{"compound": "Zr₃TaC₂", "space_group": "Pm, No. 6", "method": "r²SCAN", "density of states within about 0.4 eV of the Fermi level [states/eV per atom]": 0.660}
{"compound": "MoAl5", "space_group": "R-3c", "method": "r2SCAN+rVV10", "density of states within about 0.4 eV of the Fermi level [states/eV per atom]": 0.257, "energy relative to the P321 structure [meV/atom]": 3.06}
{"compound": "V₅Au₇", "space_group": "C2/m, No. 12", "method": "r²SCAN", "remark": "doubtful", "density of states within about 0.4 eV of the Fermi level [states/eV per atom]": 0.723, "spin polarisation near the Fermi level [%]": 8.34, "largest spin moment on one atom [μB]": 2.020}
{"compound": "Zr₅CdPb₃", "space_group": "P6₃/mcm, No. 193", "system": "+0.5% biaxial strain in the (0001) plane", "method": "GGA-PBEsol", "density of states within about 0.4 eV of the Fermi level [states/eV per atom]": 0.758, "energy relative to the unstrained cell [meV/atom]": 0.637, "mean in-plane stress, positive in tension [GPa]": 1.261}
{"compound": "BaY₂Se₃", "space_group": "P-3m1, No. 164", "system": "C2/m order", "method": "HSE", "density of states within about 0.4 eV of the Fermi level [states/eV per atom]": 0.372}
{"compound": "ZrTi₇N₄", "space_group": "Amm2, No. 38", "system": "+0.8% uniaxial strain along [100]", "method": "GGA-PBEsol", "density of states within about 0.4 eV of the Fermi level [states/eV per atom]": 0.523, "energy relative to the unstrained cell [meV/atom]": 0.926, "uniaxial stress, positive in tension [GPa]": 3.022}
{"compound": "Ba₄Rh₂AgAuN₂", "space_group": "P4/mmm, No. 123", "system": "P4/mmm order with 100% unlike pairs", "method": "r²SCAN", "density of states within about 0.4 eV of the Fermi level [states/eV per atom]": 0.398, "energy relative to the I4/mmm order [meV/atom]": -0.100}
{"compound": "TaSiNi₁₂Ga₂", "space_group": "I4/mmm, No. 139", "method": "GGA-PBEsol", "density of states within about 0.4 eV of the Fermi level [states/eV per atom]": 0.753}
{"compound": "Ti₂AgAl₃", "space_group": "P6₃/mmc, No. 194", "method": "vdW-DF-C09", "density of states within about 0.4 eV of the Fermi level [states/eV per atom]": 0.823, "spin polarisation near the Fermi level [%]": -8.98, "largest spin moment on one atom [μB]": 0.388}
{"compound": "Ti₃MoPd₂", "space_group": "P-3m1, No. 164", "system": "at 4 GPa", "method": "r²SCAN", "density of states within about 0.4 eV of the Fermi level [states/eV per atom]": 0.927}
{"compound": "Mo₄PtNi", "space_group": "P2/m, No. 10", "method": "SG4", "density of states within about 0.4 eV of the Fermi level [states/eV per atom]": 0.806}
{"compound": "Ti₈Fe₃Ag", "space_group": "P4/mmm, No. 123", "method": "r²SCAN", "density of states within about 0.4 eV of the Fermi level [states/eV per atom]": 0.881, "shear modulus (Hill average) [GPa]": 72.94, "Young's modulus (Hill average) [GPa]": 187.7, "elastic constant C11 [GPa]": 290.9, "elastic constant C12 [GPa]": 67.67, "elastic constant C13 [GPa]": 97.39}
{"compound": "CrNi₂Al₃", "space_group": "P4/mmm, No. 123", "system": "+2% biaxial strain in the (001) plane, other dimensions held", "method": "r²SCAN", "remark": "not the ground state", "density of states within about 0.4 eV of the Fermi level [states/eV per atom]": 0.481, "largest spin moment on one atom [μB]": 2.850, "energy relative to the unstrained cell [meV/atom]": 9.859, "mean in-plane stress, positive in tension [GPa]": 6.055}
{"compound": "Ti₂Si₂MoC₅", "space_group": "P3m1, No. 156", "system": "P3m1 order with 0% unlike pairs", "method": "HSE", "density of states within about 0.4 eV of the Fermi level [states/eV per atom]": 0.261}
{"compound": "La4Pd3Rh", "space_group": "Cm", "system": "Cm order", "method": "GGA-PBEsol", "density of states within about 0.4 eV of the Fermi level [states/eV per atom]": 0.681}
{"compound": "ZrAuSb", "space_group": "Pnma", "method": "GGA-PBEsol", "density of states within about 0.4 eV of the Fermi level [states/eV per atom]": 0.442}
{"compound": "TiNb₁₅", "space_group": "Pm-3m, No. 221", "system": "+1.6% biaxial strain in the (110) plane", "method": "MS1", "density of states within about 0.4 eV of the Fermi level [states/eV per atom]": 1.419}
{"compound": "Ce2NOCl", "space_group": "P3m1", "system": "P3m1 order with 50% unlike pairs", "method": "GGA-PBEsol", "density of states within about 0.4 eV of the Fermi level [states/eV per atom]": 2.410, "spin polarisation near the Fermi level [%]": 72.55, "largest spin moment on one atom [μB]": 0.871, "energy relative to the P3m1 order with 100% unlike pairs [meV/atom]": 1.356}
{"compound": "Ta₂Mo₂S₇Te", "space_group": "P3m1, No. 156", "system": "+1% uniaxial strain along [1-100]", "method": "rev-vdW-DF2", "density of states within about 0.4 eV of the Fermi level [states/eV per atom]": 0.370, "energy relative to the unstrained cell [meV/atom]": 1.022, "uniaxial stress, positive in tension [GPa]": 1.728}
{"compound": "Y₆N₅F", "space_group": "C2/m, No. 12", "method": "r²SCAN", "density of states within about 0.4 eV of the Fermi level [states/eV per atom]": 0.203}
{"compound": "Pd9Ni2Se", "space_group": "P4/mmm", "method": "GGA-PBEsol", "density of states within about 0.4 eV of the Fermi level [states/eV per atom]": 1.434, "spin polarisation near the Fermi level [%]": -31.84, "largest spin moment on one atom [μB]": 0.810}
{"compound": "TlInCuCl2Br2", "space_group": "Cmmm", "method": "r²SCAN", "remark": "doubtful: the average over energy may be far from the value at the Fermi level itself, and can even change the other way", "density of states within about 0.4 eV of the Fermi level [states/eV per atom]": 0.440}
{"compound": "Mo₂Si₃", "space_group": "P-4c2, No. 116", "method": "r²SCAN", "density of states within about 0.4 eV of the Fermi level [states/eV per atom]": 0.545}
{"compound": "ZrW₂MoSe₃S₅", "space_group": "Pm, No. 6", "system": "+1% uniaxial strain along [100]", "method": "HSE06+D3(BJ)", "remark": "doubtful: the average over energy may be far from the value at the Fermi level itself, and can even change the other way", "density of states within about 0.4 eV of the Fermi level [states/eV per atom]": 0.155}
{"compound": "La₁₀Ag₈ZnCu", "space_group": "I4/mmm, No. 139", "method": "r2SCAN+SOC", "density of states within about 0.4 eV of the Fermi level [states/eV per atom]": 0.967}
{"compound": "ZrCoGe", "space_group": "Pnma, No. 62", "method": "MS1", "density of states within about 0.4 eV of the Fermi level [states/eV per atom]": 0.652}
{"compound": "TaCu3", "space_group": "Pmmn", "method": "WC", "density of states within about 0.4 eV of the Fermi level [states/eV per atom]": 0.342}
{"compound": "Fe₂Pt₅Zn", "space_group": "I4/mmm, No. 139", "system": "no spin", "method": "WC", "density of states within about 0.4 eV of the Fermi level [states/eV per atom]": 1.411}
{"compound": "Sr₃MnBi₂O₉", "space_group": "P-3m1, No. 164", "method": "HSEsol", "density of states within about 0.4 eV of the Fermi level [states/eV per atom]": 0.068, "spin polarisation near the Fermi level [%]": 10.93, "largest spin moment on one atom [μB]": 3.026}
{"compound": "W₂CrTe₄Se₂", "space_group": "P3m1, No. 156", "system": "spins alternating (10-10) planes", "method": "r2SCAN+rVV10", "density of states within about 0.4 eV of the Fermi level [states/eV per atom]": 0.355, "largest spin moment on one atom [μB]": 2.639}
{"compound": "HfTiVTa₂C₅", "space_group": "Pm, No. 6", "system": "+2.4% biaxial strain in the (001) plane", "method": "TM", "density of states within about 0.4 eV of the Fermi level [states/eV per atom]": 0.331}
{"compound": "C₁₈H₁₀F₂N₂O₄", "space_group": "P-1, No. 2", "method": "optB88-vdW", "density of states within about 0.4 eV of the Fermi level [states/eV per atom]": 0.090}